Calculated properties

compound & system & method & remark & result \\
\hline
reaction Al(CH3CH(CH2)CH3)(hfac)* → Al(CH3CH(CH2)CH3)* + hfac* on Al/Cu-terminated η2-CuAl(001) (axes b < c < a) & hfac: hexafluoroacetylacetonate & rev-vdW-DF2 & this method puts whole depositions too far uphill & reaction energy with each species adsorbed separately 1.25 eV \\
CH$_2$CH(CH)O* → CHCH(CH)O* + H* on Rh(100) & - & r2SCAN+rVV10//rev-vdW-DF2 & not checked against measurements & reaction energy with each species adsorbed separately 0.03 eV \\
amorphous As2Se3 & reaction As-Se + H2 → As-H + H-Se of one molecule with one As-Se bond, at one 2.44 Å bond picked for a low transition state, with the attacked As bonded to 3 Se, and the leaving Se to 2 As at an angle of 84° to the bond & r2SCAN on r2SCAN+rVV10 geometries & the same calculation in r2SCAN+rVV10 missed its lab check on reaction energies; a learned potential made the glass & reaction energy ΔE referenced to the isolated molecule and the bare glass, negative if favorable 0.37 eV \\
reaction Al(CH3CH(CH2)CH3)2Cl* → Al(CH3CH(CH2)CH3)Cl* + CH3CH(CH2)CH3* on Al/Cu-terminated θ-CuAl2(101) & - & RPBE//rev-vdW-DF2 & this method puts whole depositions too far uphill & reaction energy with each species adsorbed separately -0.14 eV \\
the reaction CH3CH2OH* → CH2CH2OH* + H* on Ru(0001) precovered with 4.9 C2H5 per nm² & 1.02 nm² cell & RPBE//rev-vdW-DF2 & not checked against measurements; the layer has a lower arrangement that the search missed; the search may have missed a lower arrangement of the layer & reaction energy with each species adsorbed separately 0.68 eV \\
HCOOH(ads) → COOH(ads) + H(ads) on Ir(111) at a CO precoverage of 7.8 nm⁻² & in-plane cell area 1.03 nm² & RPBE//rev-vdW-DF2 & not checked against measurements; the layer rearranges into a higher form than its reference, and a lower one may exist & reaction energy with each species adsorbed separately -0.18 eV \\
HfSiO$_4$ in non-crystalline form & reaction Si-O + NH3 → Si-NH2 + H-O of one molecule with one Si-O bond, for one 1.6 Å Si–O bond chosen for its low-energy transition state, attacked Si coordinated by 4 O, leaving O by 2 Si, Si–O–Si angle 130° & PBE0-D3(BJ) on r2SCAN+rVV10 geometries & the same calculation in r2SCAN+rVV10 missed its lab check on reaction energies; a learned potential made the glass; the search is unsure in glasses with a metal; the attacked bond doesn't fully break & reaction energy ΔE referenced to the isolated molecule and the bare glass, negative if favorable -0.50 eV \\
the reaction Al(N(CH3)2)Cl* → AlCl* + N(CH3)2* on Al/Ru-terminated RuAl(110) & - & r2SCAN+rVV10//rev-vdW-DF2 & this method puts whole depositions too far uphill; the slab's lower magnetic state isn't used & reaction energy with each species adsorbed separately 0.29 eV \\
(2×1)-reconstructed Si$_{0.5}$Ge$_{0.5}$(100) surface with each dimer atom terminated by one hydrogen atom & etch step (*Si)GeF3 + HF(g) → *SiH + GeF4(g) (HF breaking the last Ge-Si back bond; once the site has reacted with 2 HF), initial d(Ge-F) = 1.73, 1.75, 1.75 Å and d(Ge-Si) = 2.39 Å at the reacting Ge, 2.39 Å bond broken, cell area 1.22 nm² & HSE06-D3(BJ)//r2SCAN+rVV10 with a ωB97M-V cluster correction & not checked against measurements; may include the relief of strain in an etched pit; one random arrangement of the alloy & energy of the separated products relative to the separated reactants 0.20 eV; final-state energy relative to the separated reactants (products still adsorbed) -0.14 eV; E$_{des}$ of the gaseous product 0.34 eV \\
fluorine-terminated germanium (110) with one Ge-F bond per top-layer atom & etch step (*Ge)GeF3 + *Ge-F → *Ge + *Ge + GeF4(g) (GeF4 leaving, with a neighbour's F; once the site has reacted with 2 F2), simulation cell of 1.36 nm² & RPBE//r2SCAN+rVV10 & not checked against measurements; may include the relief of strain in an etched pit; other bonds change too & ΔE$_{rxn}$ to the adsorbed (pre-desorption) products -0.06 eV \\
the reaction C2H4* → 2 CH2* on Al-terminated NiAl(100) & - & RPBE//rev-vdW-DF2 & not checked against measurements & reaction energy with each species adsorbed separately -0.38 eV \\
amorphous SiO$_2$ with 4.1 OH/nm² & reaction O-H* + O-Ni(iPr-amd)* → (O)2Ni* + HiPr-amd (later ligand exchange; following O-H* + Ni(iPr-amd)2 → O-Ni(iPr-amd)* + HiPr-amd; the grafted Ni is bonded to one O of the surface; iPr-amd = N,N'-diisopropylacetamidinato), A = 1.45 nm² per surface cell & HSE06-D3(BJ)//r2SCAN+rVV10 & not checked against measurements; one patch of a glass that a learned potential made & reaction energy including product desorption, at the best site found 2.07 eV \\
SiH$_4$* → SiH$_3$* + H* on Si/Ti-terminated Ti$_5$Si$_3$(0001) & - & RPBE//rev-vdW-DF2 & not checked against measurements; the program warned about an electronic state & reaction energy with each species adsorbed separately -0.98 eV \\
hydrogen loss from adsorbed SiHN(CH$_3$)$_2$ (SiHN(CH$_3$)$_2$* → SiN(CH$_3$)$_2$* + H*) on the Mo/Si-terminated (110) slab of tetragonal MoSi$_2$ & - & optB88-vdW//rev-vdW-DF2 & not checked against measurements & reaction energy with each species adsorbed separately 0.07 eV \\
reaction Al(EtCp)Cl2* → AlCl2* + (EtCp)* on Al-terminated Ni2Al3(10-11) & - & r2SCAN+rVV10//rev-vdW-DF2 & this method puts whole depositions too far uphill & reaction energy with each species adsorbed separately -0.20 eV \\
CH$_3$F* → CH$_3$* + F* on Hf/N-terminated HfN(100) & - & rev-vdW-DF2 & not checked against measurements & reaction energy with each species adsorbed separately -3.09 eV \\